DFT results

r²SCAN predicts that K2AuHg in P21/m has a magnetization M of 0.00 μ_B/atom.